According to DFT-PBEsol, Pd migration by the interstitial mechanism in zinc-blende InP in F-43m (path: the lowest for long-range travel, charge 0) (remark: the same calculation in r2SCAN missed its lab check) has a lowest principal value of the elastic dipole difference, saddle point minus orientation-averaged ground state (positive = expansive) of -1.2 eV, a ΔP2 (ΔP1 ≤ ΔP2 ≤ ΔP3), principal values of the saddle-point elastic dipole minus the orientation-averaged ground-state dipole, positive = expansive of 0.9 eV and a maximum eigenvalue of the elastic dipole difference P_saddle − ⟨Pgs⟩, with ⟨ ⟩ the average over orientations (positive = expansive) of 2.6 eV.
At the DFT-HSE06 level, vacancy-assisted diffusion of substitutional S on O sites in theta-aluminium oxide (path: the lowest for long-range travel along one line, charge 0) (remark: not checked against measurements) shows a lowest principal value of the elastic dipole difference, saddle point minus orientation-averaged ground state (positive = expansive) of 0.1 eV, a ΔP2 (ΔP1 ≤ ΔP2 ≤ ΔP3), principal values of the saddle-point elastic dipole minus the orientation-averaged ground-state dipole, positive = expansive of 6.0 eV and a maximum eigenvalue of the elastic dipole difference P_saddle − ⟨Pgs⟩, with ⟨ ⟩ the average over orientations (positive = expansive) of 15.3 eV.